compound & symmetry & case & theory & remark & result \\
\hline
tetragonal MoSi$_{2}$ & I4/mmm & C11b structure, under a constant hydrostatic pressure of 4 GPa, in tension along [001], other stresses relaxed, stress and strain counted from the hydrostatic state & RPBE & - & true stress at 1% elongation 4.61 GPa; true stress at 2.5% elongation 10.8 GPa; true stress at 5% elongation 19.3 GPa; true stress at 7.5% elongation 25.6 GPa; true stress at 10% elongation 30.2 GPa \\
bare Mo(110) & - & reaction Mo(MeCp)(CO)2(NO) → O* + C8H7MoNO2* (Mo(MeCp)(CO)2(NO) = dicarbonyl(methylcyclopentadienyl)(nitrosyl)molybdenum) at a full inhibitor layer of bis(dimethylamino)dimethylsilane (bound by SiMe2(NMe2)2 → SiC6H17N2* + ½ H2; 2.0 per nm²), 1.54 nm² cell, gas at 10 Pa & transition-state theory on optB88-vdW//r2SCAN+rVV10 & not checked against measurements; a spectator ligand has slipped on or left its metal; from a constrained structure, not a true saddle; the inhibitors move aside, over an unknown barrier; the top may be a constrained point on the way into the layer; with estimated vibrations & log₁₀ of the net reaction rate per surface site (s⁻¹) at 150 °C, side reactions ignored 1.7; log₁₀ of the net reaction rate per surface site (s⁻¹) at 250 °C, side reactions ignored 1.0; log₁₀ of the net reaction rate per surface site (s⁻¹) at 350 °C, side reactions ignored 0.5 \\
Pca21-phase ZrO$_{2}$ doped with 6.25% Ga and 6.25% Sc (cation-site basis) and containing 3.12% compensating O vacancies (O-site basis) & - & stress-free, one quasi-random Zr28Ga2Sc2O62 cell & r2SCAN+rVV10 & not checked against measurements; the polar phase is strongly distorted & a-axis lattice constant 5.257 Å; cell parameter b 5.062 Å; unit-cell dimension along the c axis 5.080 Å \\
CH3CH2CHC adsorbed on Si-terminated TiSi(210) (axes b < c < a) & - & - & rev-vdW-DF2 & - & total net Bader charge summed over the adsorbate atoms -1.29 e; adsorption-induced work function change at a coverage of one adsorbate per 0.97 nm² -0.48 eV; highest unscaled harmonic adsorbate frequency ω$_{max}$ 3019 cm⁻¹ \\
the reaction CHCH(O)CHCHC* → CCHCHCHO* + CH* on W(110) & - & - & r2SCAN+rVV10//rev-vdW-DF2 & the same calculation in rev-vdW-DF2 missed its lab check & forward barrier E$_{a}$,fwd, referenced to the adsorbed reactant 0.34 eV \\
orthorhombic RhSc$_{3}$C$_{4}$ & Immm & r2SCAN structure, axes a < b < c & r2SCAN + spin-orbit coupling & the lattice has imaginary phonons at 295 K in one or more functionals & (ρ₀λ)_a, constant mean free path 14.0 ×10⁻¹⁶ Ω m²; (ρ₀λ)_b, constant mean free path 11.8 ×10⁻¹⁶ Ω m²; ρ₀λ product along c (constant mean free path approximation) 92.9 ×10⁻¹⁶ Ω m²; resistivity times electron mean free path (same λ for all states, from the directional mean of the conductivity) 18.0 ×10⁻¹⁶ Ω m² \\
NH$_{2}$⁻ + Ti DEA channel of gaseous Ti(NH$_{2}$) & - & - & ωB97M-V//ωB97X-D3(BJ) & not checked against measurements; a ground state's spin is unsure & 0 K thermochemical threshold energy 2.60 eV \\
an isolated pair of neutral Se and Re atoms & - & lowest electronic state found & scalar-relativistic r2SCAN & - & ΔE from the lowest to the next-lowest electronic configuration found at R = 1.3 Å 0.79 eV; ΔE from the lowest to the next-lowest electronic configuration found at R = 1.5 Å 0.84 eV; ΔE from the lowest to the next-lowest electronic configuration found at R = 1.6 Å 0.52 eV; ΔE from the lowest to the next-lowest electronic configuration found at R = 1.8 Å 0.05 eV; ΔE from the lowest to the next-lowest electronic configuration found at R = 2 Å 0.24 eV; ΔE from the lowest to the next-lowest electronic configuration found at R = 2.2 Å 0.59 eV \\
SiO2 on 3C-SiC(001) & - & Si atom (bonded to 4 O at 1.59 to 1.62 Å; 4.0 Å into the amorphous SiO2 from the interface) in a stack & HSE06 ΔSCF & atoms' shifts narrowly missed their lab check; one small model of the interface; the frozen core made Si's shifts 12% too large in test molecules; includes this model's interface dipole & core-level Si 2p binding-energy shift (relative to the mean line inside the 3C-SiC) 2.27 eV \\
the gas-phase dissociative electron attachment e⁻ + PEt3 → PEt2⁻ + C2H5 & - & - & ωB97M-V//ωB97X-D3(BJ) & not checked against measurements & 0 K thermochemical threshold energy 2.26 eV \\
gas-phase dissociative electron attachment e⁻ + SnCl3(OSiMe3) → SnCl3 + OSiMe3⁻ & - & - & B2GP-PLYP-D3(BJ)//ωB97X-D3(BJ) & not checked against measurements & 0 K thermochemical threshold energy 1.03 eV \\
gas-phase electron-impact dissociative ionization Si(CF$_{3}$)F$_{2}$ + e⁻ → F⁺ + Si(CF$_{3}$)F + 2e⁻ & - & - & r2SCAN-D4//ωB97X-D3(BJ) & not checked against measurements & 0 K thermochemical threshold energy 22.84 eV \\
gas-phase dissociative attachment (e + Sn(NCO)$_{4}$ → NCO + Sn(NCO)$_{3}$⁻) & - & - & PBE0-D3(BJ)//ωB97X-D3(BJ) & not checked against measurements & 0 K thermochemical threshold energy -0.78 eV \\
cubic Ta & Im$\bar{3}$m & surface step with line direction [1$\bar{1}$0] on the (110) plane, unreconstructed, one layer high, from the vicinal (5 5 -2) surface with terraces 8.2 Å wide, for the Ta atom with 13 neighbours within 3.41 Å & DFT (PBEsol) & - & z − z$_{bulk}$ (z along the outward normal of the vicinal surface) 0.12 Å; mean bond-length relaxation (d − d$_{bulk}$)/d$_{bulk}$ -0.3 %; occupied d-band center relative to the Fermi level -1.77 eV \\
amorphous phase of In-Ga-Zn-O with 1:1:2 cation stoichiometry & - & metal with a share of the trapped electrons at an O vacancy (charge 0) & HSE06 ΔSCF on r2SCAN geometries & not checked against measurements; a learned potential made the glass; some sites may ionize in a larger cell; some sites aren't minima in HSE06; some sites include a lasting rearrangement of the glass & mean shift in In 3d core-electron binding energy (ΔCEBE) across 12 sites where the atom is indium, measured from that element's average in the defect-free film -0.36 eV; minimum In 3d core-level binding-energy shift over 12 In sites (relative to the In mean in the defect-free film) -0.78 eV; In 3d BE shift vs. the defect-free film's In mean (highest of 12 sites occupied by In) -0.12 eV; 1σ spread of the In 3d core-level binding-energy shift over 12 sites where that atom is In 0.23 eV \\
polar orthorhombic (Pca21) HfO2 with Ba on 3.12% of the cation sites and compensating vacancies on 1.56% of the O sites & - & clamped to the polar phase's (111) plane at 0% biaxial strain, in its own lowest orientation, one quasi-random Hf31BaO63 cell & DFT (PBEsol) & not checked against measurements & total energy relative to the ferroelectric orthorhombic (Pca2_1) film 0.0 meV per formula unit \\